With r2SCAN+rVV10, we obtain for tetragonal SrIn2Ta2O7 in #139 an enthalpy of formation of -2.61 eV/atom. Calculations on monoclinic Sc5Te4Se4 in #12 with r2SCAN+rVV10 yield an enthalpy of formation of -1.61 eV/atom. Calculations on monoclinic Bi2In4S9 in #11 with r2SCAN+rVV10 yield an enthalpy of formation of -0.67 eV/atom. With r2SCAN+rVV10, we obtain for tetragonal CsIr4Ga2Si2 in #139 an enthalpy of formation of -0.40 eV/atom.